dry ice (carbon dioxide) by DFT-PBEsol => effective mass of electrons 0.74 m_0
ScTiMn2Cu8Ga4 (space group I4/mmm) by PET-OMat-S (machine-learned potential) (remark: without LO-TO splitting) => highest optical phonon frequency at Γ 271 cm⁻¹
Sr5Bi2OTe (space group P4/mmm) by DFT-r2SCAN => effective mass of electrons 0.25 m_0
Ce2CuAuO2S2 (space group P21/m) by DFT-PBEsol => formation enthalpy -1.93 eV atom⁻¹
Sr3Mg2P4 (space group C2/m), +2% (100) biaxial strain by vdW-DF => theoretical band gap 0.00 eV
SbAl4PAs4 (space group R3m) by DFT-PBEsol => min. optical phonon freq. at Γ (imag. as negative) -29.66 cm⁻¹
Mg6Pd8ZnCd (space group Cmmm) by DFT-r2SCAN => density of electronic states g(E) within roughly 0.4 eV on either side of the Fermi level 0.276 states/eV per atom
MnCr2GeS6 (space group R3), 75% unlike-species pairs, R3 ordering by DFT-r2SCAN => unit-cell edge length a 6.126 Å, cell length c 16.50 Å, mass density 3.938 g/cc, mean nearest-neighbor separation 2.407 Å
ScInTeS5 (space group P1), on the lattice of InGaTeS5 by DSH => theoretical band gap 2.56 eV
MgPb4S5 (space group R-3m), -1.5% strain along [11-20], no Poisson relaxation by DFT-PBEsol => strain energy 1.799 meV per atom, uniaxial normal stress (compression negative) -1.533 GPa
LaClAt2 (space group R3m), +2% (0001) biaxial strain by TASK => harmonic mean of the directional hole effective masses 0.658 m_0
C2H6N4Se2 (space group P21/c), +1.5% (001) biaxial strain by DFT (LDA) => harmonic mean of the directional hole effective masses 1.354 m_0
Ru4IrCu3Al8 (space group Amm2) by PET-OMat-S (machine-learned potential) => bulk modulus B0 164 GPa
BeCu3O4 (space group P-43m) by SevenNet-0 (machine-learned potential) => V/N 10.3 Å^3/atom
In3GaS4 (space group Cm), +1% biaxial strain in the (100) plane by r2SCAN+D3(BJ) => harmonic mean of the directional hole effective masses 0.337 m_0, strain energy 1.583 meV per atom, mean in-plane stress (negative in compression) 1.033 GPa
Pd6Si (space group P4/mmm), pressurized to 2 GPa by DFT (LDA) => density of electronic states g(E) within roughly 0.2 eV on either side of the Fermi level 0.590 states/eV per atom